Simulation summary

trigonal BeCd$_3$Zn$_2$S$_6$ in P3m1, No. 156 was studied in GGA-PBEsol, where its lowest zone-center optical phonon frequency (negative if imaginary) equals 30.46 cm-1, its average electronic part of the relative permittivity equals 6.114 and its directionally averaged long-wavelength refractive index equals 2.473.
Within LDA, an isolated sheet of InS (constrained to the InSe lattice) is found to have a lowest zone-center optical phonon frequency (negative if imaginary) of 43.47 cm-1.
Within PBE+D3(BJ), rhombohedral Al$_2$NP in R3m, No. 160 ((0001) biaxial strain, ε = +2%) is found to have a lowest zone-center optical phonon frequency (negative if imaginary) of 149.4 cm-1.
Cu2O in Pn-3m (+1.5% shear strain between [001] and [110]) was studied in rigid-ion Morse (force field), where its lowest zone-center optical phonon frequency (negative if imaginary) equals -35.43 cm-1.
An isolated sheet of ZrSnS$_4$ (+1.6% in-plane uniaxial strain perpendicular to the shortest lattice vector) was studied in GGA-PBEsol, where its lowest zone-center optical phonon frequency (negative if imaginary) equals 27.52 cm-1.
cubic InAlO$_3$ in Pm$\bar{3}$m, No. 221 was studied in SevenNet-0 (machine-learned potential), where its lowest zone-center optical phonon frequency (negative if imaginary) equals -128.4 cm-1.
Within MACE-MPA-0 (machine-learned potential), rock-salt BaSe ((001) biaxial strain, ε = +2.4%) is found to have a lowest zone-center optical phonon frequency (negative if imaginary) of 84.36 cm-1.
trigonal ordered Cd$_{0.25}$Hg$_{0.25}$Zn$_{0.5}$S in P3m1, No. 156 was studied in GGA-PBEsol, where its lowest zone-center optical phonon frequency (negative if imaginary) equals 29.06 cm-1.
orthorhombic ordered In$_{0.8}$Al$_{0.2}$Sb in Imm2, No. 44 was studied in PET-OMAD-S (machine-learned potential), where its lowest zone-center optical phonon frequency (negative if imaginary) equals 34.71 cm-1.
tetragonal Pb$_2$Rh$_2$O$_5$ in P4/mmm, No. 123 was studied in MACE-MPA-0 (machine-learned potential), where its lowest zone-center optical phonon frequency (negative if imaginary) equals -189.2 cm-1.
An isolated sheet of TaSe$_2$ (ε$_{yy}$ = +2%, other strain components zero, y in-plane and ⊥ shortest lattice vector) was studied in PET-MAD-S 1.6 (machine-learned potential), where its lowest zone-center optical phonon frequency (negative if imaginary) equals 122.9 cm-1.
Within PET-MAD-S 1.6 (machine-learned potential), HfZrN2 in R3m is found to have a lowest zone-center optical phonon frequency (negative if imaginary) of 104.1 cm-1.